Relaxed structures from a DFT study of an ordered monolayer of the sulfonic acid C12H26O3S (R-SO3H → RSO3* + H*, R = dodecyl, H* on a surface anion) on bare tetragonal SrTiO3(001), TiO2-ended

They can include metastable forms, forms that only their symmetry keeps from distorting, and reference structures, such as a clean host or a free molecule. Many lattices were held, and may come from another functional. Learned potentials proposed many of the starting structures, and made any amorphous part.

A slab (24 C, 52 H, 54 O, 2 S, 12 Sr and 18 Ti atoms), relaxed in rev-vdW-DF2 with the first 30 atoms held:
162
Lattice="-5.5023 11.0046 0 -5.5023 -5.5023 0 0 0 48" pbc="T T F"
O -4.134 -4.062 1.019
O -6.871 -1.326 1
O -4.126 -1.311 1.007
O -1.369 -1.326 1
O -6.892 1.425 1.011
O -4.134 1.44 1.019
O -1.39 1.425 1.011
O -9.629 4.192 1.007
O -6.871 4.176 1
O -4.126 4.192 1.007
O -6.892 6.927 1.011
O -4.134 6.943 1.019
Ti -5.51 -0.082 1.092
Ti -8.258 2.672 1.094
Ti -2.755 2.672 1.094
Ti -5.51 5.42 1.092
Ti -8.258 8.175 1.094
Ti -5.51 10.922 1.092
Sr -5.503 -2.794 2.84
Sr -2.763 -0.042 2.839
Sr -5.503 2.709 2.84
Sr -8.266 5.46 2.839
Sr -2.763 5.46 2.839
Sr -5.503 8.211 2.84
O -2.747 -2.715 2.94
O -5.512 0.015 2.94
O -0.01 0.015 2.94
O -8.249 2.787 2.94
O -2.747 2.787 2.94
O -5.512 5.518 2.94
O -6.798 1.491 4.833
O -1.269 1.463 4.838
O -6.779 6.989 4.807
O -6.954 -1.282 4.912
O -1.453 -1.28 4.92
Ti -0.037 -0.036 4.877
O -4.045 1.305 4.88
Ti -8.259 2.698 4.885
Ti -2.767 2.701 4.939
O -6.968 4.226 4.925
O -9.542 6.801 4.912
O -4.039 6.82 4.917
O -4.2 -1.436 5.033
Ti -5.534 -0.033 4.952
O -9.7 4.061 4.988
O -4.204 4.072 5.007
Ti -5.549 5.477 4.962
Ti -8.254 8.188 4.958
O -2.64 2.639 6.849
Sr -5.559 -2.792 6.872
Sr -2.792 -0.027 6.867
O -0.054 0.059 6.882
O -5.63 0.179 6.883
O -8.139 2.685 6.914
Sr -5.514 2.702 6.886
Sr -2.782 5.447 6.855
Sr -8.273 5.466 6.901
O -5.643 5.669 6.887
O -8.092 8.112 6.897
Sr -5.542 8.216 6.893
O -4.16 -1.414 8.442
O -4.158 4.081 8.437
O -6.907 -1.263 8.692
Ti -0.089 -0.026 8.713
Ti -8.365 2.763 8.742
O -1.399 -1.296 8.807
Ti -5.517 -0.154 8.845
O -4.038 1.344 8.757
Ti -2.786 2.643 8.828
O -9.658 4.094 8.81
O -6.892 4.229 8.81
O -9.512 6.815 8.764
O -4.014 6.853 8.772
Ti -2.904 -2.767 8.859
O -1.271 1.466 8.934
Ti -5.433 5.322 8.853
O -6.693 7.065 9.237
O -6.724 1.554 9.277
H -6.072 7.693 9.666
H -6.189 2.052 9.951
H -2.505 0.437 10.672
O -3.34 -2.344 10.818
O -5.032 -0.525 10.811
O -3.142 3.237 10.765
O -4.859 5.049 10.842
S -4.373 3.767 11.45
H -6.395 9.746 11.359
S -3.922 -1.183 11.578
O -5.421 2.763 11.553
C -2.606 0.007 11.68
H -5.78 -4.221 11.796
H -9.332 5.425 11.772
H -7.495 -0.436 12.131
C -1.296 -0.614 12.161
H -2.981 0.79 12.359
C -0.286 0.47 12.55
C -9.858 5.448 12.747
H -7.197 6.47 12.713
O -4.345 -1.568 12.9
H -8.554 0.756 12.912
H -1.476 -1.273 13.029
C -2.629 5.244 13.015
C -3.763 4.213 13.056
H -9.883 4.403 13.112
H -5.611 0.66 13.356
H -3.853 -3.619 13.525
H -0.633 0.945 13.487
H -3.423 3.255 13.482
H -4.643 4.553 13.626
C -7.575 6.218 13.724
C -9.097 6.335 13.733
H -5.085 7.466 13.713
H -7.258 5.174 13.921
H -6.819 -1.384 14.292
C -7.264 -0.371 14.273
C -6.131 0.654 14.329
H -3.477 1.277 14.413
H -6.544 1.671 14.459
H -7.377 8.179 14.592
H -8.462 3.025 14.733
C -5.434 7.248 14.743
H -9.479 6.129 14.754
C -6.959 7.166 14.758
H -5.008 6.262 15.012
H -7.895 -0.291 15.181
H -4.78 -0.702 15.312
C -5.124 0.341 15.437
C -3.905 1.263 15.435
H -1.211 1.915 15.414
H -5.271 9.3 15.413
H -4.219 2.302 15.654
C -4.882 8.303 15.704
C -8.857 2.841 15.752
H -6.331 4.063 15.783
H -7.295 6.869 15.77
H -2.458 -0.174 16.144
H -8.478 1.845 16.051
H -4.411 -3.006 16.419
H -5.622 0.39 16.426
C -2.807 0.842 16.412
C -1.617 1.802 16.439
H -8.658 4.894 16.386
H -1.968 2.811 16.734
C -8.302 3.898 16.706
H -5.274 8.11 16.721
C -6.775 3.9 16.78
H -5.613 -5.127 17.058
H -6.394 2.935 17.155
C -5.993 -4.136 17.376
C -4.835 -3.137 17.433
H -3.232 0.758 17.431
H -6.4 4.693 17.447
H -7.65 8.672 17.492
H -5.228 -2.144 17.726
H -8.722 3.734 17.716
H -8.808 6.487 18.092
C -3.722 -3.541 18.401
H -0.899 1.221 18.395
C -2.601 -2.505 18.482
H -2.983 -1.535 18.84
H -7.302 8.181 19.168
H -4.155 -3.7 19.406

A slab (24 C, 52 H, 54 O, 2 S, 12 Sr and 18 Ti atoms), relaxed in rev-vdW-DF2 with the first 30 atoms held:
162
Lattice="-5.5023 11.0046 0 -5.5023 -5.5023 0 0 0 48" pbc="T T F"
O -4.134 -4.062 1.019
O -6.871 -1.326 1
O -4.126 -1.311 1.007
O -1.369 -1.326 1
O -6.892 1.425 1.011
O -4.134 1.44 1.019
O -1.39 1.425 1.011
O -9.629 4.192 1.007
O -6.871 4.176 1
O -4.126 4.192 1.007
O -6.892 6.927 1.011
O -4.134 6.943 1.019
Ti -5.51 -0.082 1.092
Ti -8.258 2.672 1.094
Ti -2.755 2.672 1.094
Ti -5.51 5.42 1.092
Ti -8.258 8.175 1.094
Ti -5.51 10.922 1.092
Sr -5.503 -2.794 2.84
Sr -2.763 -0.042 2.839
Sr -5.503 2.709 2.84
Sr -8.266 5.46 2.839
Sr -2.763 5.46 2.839
Sr -5.503 8.211 2.84
O -2.747 -2.715 2.94
O -5.512 0.015 2.94
O -0.01 0.015 2.94
O -8.249 2.787 2.94
O -2.747 2.787 2.94
O -5.512 5.518 2.94
O -6.791 1.498 4.834
O -1.263 1.469 4.837
O -6.773 6.998 4.809
O -6.961 -1.276 4.915
O -1.459 -1.273 4.921
Ti -0.038 -0.036 4.879
O -4.039 1.3 4.881
Ti -8.258 2.698 4.885
Ti -2.766 2.7 4.94
O -6.976 4.234 4.925
O -9.537 6.797 4.914
O -4.033 6.814 4.915
O -4.205 -1.44 5.036
Ti -5.534 -0.033 4.953
O -9.707 4.056 4.991
O -4.211 4.066 5.008
Ti -5.548 5.477 4.962
Ti -8.253 8.188 4.957
Sr -5.557 -2.791 6.872
Sr -2.795 -0.027 6.869
O -0.058 0.062 6.881
O -5.629 0.18 6.885
O -2.639 2.636 6.852
O -8.139 2.682 6.913
Sr -5.514 2.703 6.887
Sr -2.784 5.447 6.856
Sr -8.275 5.465 6.902
O -5.641 5.669 6.887
O -8.091 8.112 6.898
Sr -5.542 8.217 6.892
O -4.16 -1.414 8.445
O -4.157 4.081 8.44
O -6.908 -1.261 8.697
Ti -0.092 -0.023 8.714
Ti -8.366 2.762 8.741
O -1.398 -1.297 8.809
Ti -5.518 -0.154 8.849
O -4.04 1.345 8.763
Ti -2.788 2.645 8.831
O -9.657 4.094 8.806
O -6.892 4.228 8.807
O -9.511 6.814 8.767
O -4.015 6.853 8.775
Ti -2.902 -2.767 8.858
O -1.271 1.466 8.944
Ti -5.434 5.324 8.853
O -6.693 7.064 9.238
O -6.727 1.554 9.285
H -6.074 7.692 9.669
H -6.192 2.053 9.957
H -2.514 0.464 10.733
O -3.33 -2.34 10.817
O -5.034 -0.529 10.813
O -3.148 3.242 10.771
O -4.871 5.049 10.843
H -6.351 9.842 11.374
S -4.382 3.769 11.453
S -3.93 -1.193 11.584
O -5.427 2.762 11.561
C -2.625 0.005 11.727
H -9.419 5.518 11.928
H -5.89 -4.147 12.118
H -7.524 -0.405 12.126
C -1.315 -0.615 12.214
H -3.018 0.765 12.422
C -0.369 0.456 12.763
H -7.301 6.557 12.839
O -4.366 -1.6 12.895
H -8.572 0.771 12.946
C -9.922 5.485 12.915
H -1.51 -1.369 12.999
C -2.645 5.257 13.022
C -3.779 4.226 13.061
H -9.899 4.426 13.24
H -5.623 0.677 13.352
H -3.44 3.27 13.494
H -4.663 4.567 13.624
H -3.951 -3.594 13.746
H -0.753 0.786 13.747
H -5.145 7.5 13.813
C -7.641 6.276 13.856
C -9.166 6.361 13.915
H -7.302 5.233 14.018
H -6.81 -1.395 14.25
C -7.26 -0.385 14.264
C -6.132 0.644 14.33
H -3.504 1.345 14.424
H -6.548 1.656 14.49
H -7.409 8.225 14.746
H -8.486 3.003 14.806
C -5.475 7.264 14.844
H -9.512 6.109 14.936
C -7 7.204 14.89
H -5.06 6.264 15.081
H -7.877 -0.331 15.183
H -4.747 -0.719 15.251
C -5.111 0.31 15.42
C -3.912 1.258 15.45
H -1.262 2.059 15.486
H -5.265 9.296 15.556
H -4.244 2.275 15.735
C -8.86 2.803 15.83
H -6.321 4.003 15.818
C -4.885 8.288 15.816
H -7.32 6.897 15.905
H -2.388 -0.163 16.013
H -8.488 1.795 16.098
H -5.604 0.309 16.412
C -2.786 0.804 16.38
H -4.473 -2.876 16.501
C -1.649 1.82 16.495
H -8.623 4.837 16.504
C -8.266 3.832 16.792
C -6.738 3.82 16.823
H -5.257 8.078 16.838
H -2.052 2.771 16.895
H -5.574 -5.089 16.965
H -6.355 2.845 17.166
C -5.991 -4.149 17.376
H -3.199 0.598 17.386
C -4.877 -3.109 17.505
H -6.338 4.595 17.497
H -2.222 -2.204 17.596
H -8.66 3.65 17.809
H -5.306 -2.162 17.885
H -8.788 6.528 18.028
C -3.733 -3.546 18.422
H -0.873 1.099 18.382
C -2.65 -2.478 18.574
H -3.062 -1.557 19.019
H -7.328 8.182 19.218
H -4.142 -3.805 19.416
